* Zr2Co2In (P4/mbm), (310) surface: r2SCAN surface energy 1.82 J/m2